DFT results

According to DFT-PBEsol, ordered In0.25Sc0.125Al0.625N (space group Cm) has a frequency of the lowest Γ-point optical mode (negative values denote imaginary frequencies) of 93.27 cm^-1, an average high-frequency dielectric constant of 5.609 and a mean long-wavelength refractive index of 2.368. According to DFT-PBEsol, Sc2InTe (space group R-3m) has a frequency of the lowest Γ-point optical mode (negative values denote imaginary frequencies) of 102.7 cm^-1. According to MACE-MPA-0 (machine-learned potential), BaSe2O (space group P-421m) has a frequency of the lowest Γ-point optical mode (negative values denote imaginary frequencies) of -59.00 cm^-1. At the PET-OMat-S (machine-learned potential) level, Ru2Co2Ag (space group I4mm) shows a frequency of the lowest Γ-point optical mode (negative values denote imaginary frequencies) of 88.92 cm^-1.